We ran OFR2 on In3Te (space group P4/mmm) (remark: doubtful: it includes the strain energy of another functional's geometry) and found that its E_form is -0.09 eV atom⁻¹. We ran GGA-PBEsol on Pd6Bi5AsSb2 (space group P1) (close pair) (remark: doubtful: the cells may differ in a second way, such as a distortion that only some of them made, so their differences needn't come from the stated change) and found that its defect–defect interaction energy (negative if attractive) is -0.357 eV. We ran HSE on CsKNa2Te2 (space group P2_1/m) and found that its volume per atom is 38.1 Å^3/atom. When a neutral Al vacancy (next to 6 Al, 2 Ni and 6 Ru) in NbRu3Ni2Al4 (space group Amm2) (40-atom cell) is calculated with r²SCAN, the DOS within ~0.4 eV of E_F is 0.415 states/eV per atom. When BaLa2Pt (space group R-3m) is calculated with HSE12s, the DOS within ~0.4 eV of E_F is 1.336 states/eV per atom. When the (10-10) surface of Zr6SnBi2 (space group P-62m) (13.3 Å film) is calculated with r²SCAN, the surface energy is 1.37 J/m2. We ran HSE on MnFe3CoPd2Ni (space group C2/m) and found that its largest on-site spin moment is 4.038 μB. We ran r²SCAN+rVV10 on Ni substituting for Pd (Ni_Pd) (next to 3 Ag, 6 Pd and 5 Sc) in Sc3Pd4Ag (space group R-3m) (1 in 16) and found that its DOS within ~0.4 eV of E_F is 0.562 states/eV per atom. We ran r²SCAN on a neutral vacant Fe site (Va_Fe) in ScFeAl2 (space group P4/mmm) (32-atom cell, from the pure elements) (remark: doubtful: it relaxed to a cell whose proportions differ from the given one's by over 8%) and found that its formation enthalpy is 0.53 eV. We ran PBEsol+DMFT on the (100) surface of Co2NiCu (space group I-4m2) (5.3 Å film) and found that its largest screened d-shell local moment in the paramagnetic phase is 1.567 μB, its largest equal-time local magnetic moment of any d shell is 1.830 μB and its QP mass enhancement is 4.513. We ran r²SCAN+SOC on Hf3Zr2C5(110) (space group I4/mmm) (4.6 Å film) (remark: doubtful: it includes the strain energy of another functional's geometry) and found that its surface energy is 1.87 J/m2. When BaGeAs2O8 (space group C2/m) is calculated with HSE, the a is 8.187 Å, the lattice parameter b is 5.315 Å and the lattice parameter c is 7.839 Å. When Pt4Cu2InGa (space group I4/mmm) is calculated with OFR2, the DOS within ~0.4 eV of E_F is 0.245 states/eV per atom. We ran MS0 on MgScZnIn (space group F-43m) and found that its DOS within ~0.4 eV of E_F is 0.390 states/eV per atom. When Ni substituting for Ir (Ni_Ir) (site 1 of 2) in Y2Ir4RhB4 (space group Fmmm) (1 in 12) is calculated with BEEF-vdW, the DOS within ~0.4 eV of E_F is 0.349 states/eV per atom. When Ag substituting for Rh (Ag_Rh) (site 1 of 2) in La8Rh5Co (space group I-4) (1 in 10) is calculated with optB88-vdW, the DOS within ~0.4 eV of E_F is 0.609 states/eV per atom.